Heusler TiMnCo2 in Fm-3m by phonons alone in PBEsol, with the spins held in order, at 300 K -> phonon contribution to the electrical resistivity at 300 K 13.96 μΩ cm, phonon-limited electron mean free path at 300 K 18.2 nm
MnCoAl₂ in P4/mmm by phonons alone in PBEsol, with the spins held in order, at 300 K -> phonon contribution to the electrical resistivity at 300 K 9.86 μΩ cm, phonon-limited electron mean free path at 300 K 24.6 nm
TiFe₃ in Fm3̄m by phonons alone in PBEsol, with the spins held in order, at 300 K -> phonon contribution to the electrical resistivity at 300 K 21.56 μΩ cm, phonon-limited electron mean free path at 300 K 6.7 nm
CuAl2-type diiron boride by phonons alone in PBEsol, with the spins held in order, at 300 K -> phonon contribution to the electrical resistivity at 300 K 16.55 μΩ cm, phonon-limited electron mean free path at 300 K 6.5 nm [measured: resistivity = 38 μΩ cm (293 K)]
Ru2FeSn in Fm-3m by phonons alone in PBEsol, with the spins held in order, at 300 K -> phonon contribution to the electrical resistivity at 300 K 14.86 μΩ cm, phonon-limited electron mean free path at 300 K 11.9 nm
Fe₃Rh in Fm3̄m by phonons alone in PBEsol, with the spins held in order, at 300 K -> phonon contribution to the electrical resistivity at 300 K 7.35 μΩ cm, phonon-limited electron mean free path at 300 K 19.9 nm
Fe₂CoRh in Fm3̄m by phonons alone in PBEsol, with the spins held in order, at 300 K -> phonon contribution to the electrical resistivity at 300 K 3.92 μΩ cm, phonon-limited electron mean free path at 300 K 53.9 nm
ThFe₂ in Fd3̄m by phonons alone in PBEsol, with the spins held in order, at 300 K -> phonon contribution to the electrical resistivity at 300 K 54.19 μΩ cm, phonon-limited electron mean free path at 300 K 3.9 nm